Ba3SrNb2O9 [P-3m1], +6.75% [0001]/[11-20] shear strain; DFT (PBEsol); reciprocal of the direction-averaged inverse hole effective mass: 1.750 m_e; energy relative to the unstrained structure: 11.93 meV/atom; shear stress: 3.688 GPa
tetragonal LaVO4 [I4_1/amd], +1% uniaxial deformation along [100]; SOGGA (remark: doubtful); reciprocal of the direction-averaged inverse hole effective mass: 1.457 m_e
NaIF6 [R-3m]; DFT (r2SCAN); reciprocal of the direction-averaged inverse hole effective mass: 3.681 m_e; median optical excitation energy: 8.165 eV
ZnAl4As4Te [R3m]; MS2; reciprocal of the direction-averaged inverse hole effective mass: 0.343 m_e
Sr2MgBr6 [C2/m]; DFT (LDA); reciprocal of the direction-averaged inverse hole effective mass: 1.339 m_e
Rb2TaNbO6 [Imm2], +2.25% [010]/[100] shear strain; DFT (PBEsol) (remark: doubtful); reciprocal of the direction-averaged inverse hole effective mass: 1.585 m_e
PbCd5Se4Te2 [P3m1]; DFT (LDA) (remark: doubtful: the gap is so narrow that the bands may be inverted); reciprocal of the direction-averaged inverse hole effective mass: 0.265 m_e
NaCaAs [F-43m], at the lattice parameters of NaCaP; DFT (r2SCAN) (remark: doubtful); reciprocal of the direction-averaged inverse hole effective mass: 2.930 m_e
SiS2 [C222_1]; v2-sregTM (remark: doubtful); reciprocal of the direction-averaged inverse hole effective mass: 1.512 m_e
GeHfO3 [Pm-3m], at 9 GPa; hybrid DFT (HSE06) (remark: doubtful); reciprocal of the direction-averaged inverse hole effective mass: 1.472 m_e
Na2SiSe3 [P2_1/c]; DFT (r2SCAN); reciprocal of the direction-averaged inverse hole effective mass: 2.510 m_e
Rb2InBiBr6 [R3]; DFT (LDA); reciprocal of the direction-averaged inverse hole effective mass: 0.262 m_e
CB4Cl6O [R3m], P = 1.5 GPa; MS-B86bl (remark: doubtful); reciprocal of the direction-averaged inverse hole effective mass: 7.207 m_e
C12H12N2Te2 [P-1], at 1 GPa; rVV10; reciprocal of the direction-averaged inverse hole effective mass: 0.947 m_e
C8H6Te2 [P2_1/c]; r2SCAN+D3(BJ) (remark: doubtful); reciprocal of the direction-averaged inverse hole effective mass: 1.445 m_e
C3Se2 [Cmce], at the lattice parameters of C3S2; rev-vdW-DF2; reciprocal of the direction-averaged inverse hole effective mass: 0.461 m_e